Computed values

o-holmium manganite by a search for hops corrected in HSE06 (with a learned potential, which alone relaxed some or all structures) => migration barrier for interstitial Cu along the easiest path, by HSE06 1.098 eV
trigonal sodium hexabromorhenate (Na2ReBr6) [P-31m, #162], (0001) surface plane by r2SCAN+rVV10 => surface energy 0.08 J/m²
tetragonal Li10SiP2S12 [P4_2mc, #105] by HSE06 => calculated least direct gap 3.62 eV, density 1.89 g/cm³, energy above competing phases 46 meV/atom
Cs2HfF6 [P-3m1] by r2SCAN+rVV10 => bulk modulus 30 GPa
trigonal Zr3C2H [P-3m1, #164] by r²SCAN (remark: the magnetic order is undecided) => magnetic moment 0.10 μB per atom
tetragonal Al2Ag [I4/mcm, #140], (211) surface plane by r²SCAN => work function 4.23 eV
monoclinic CuBiO2 [P2_1/m, #11], (001) surface plane by HSE06, as a correction to r2SCAN+rVV10 => ionisation energy by HSE06 5.10 eV, electron affinity by HSE06 at the most stable face 3.26 eV
cubic Cd3MgSe4 [P-43m, #215] by TASK => calculated excess of the least direct gap over the band gap in TASK 0.00 eV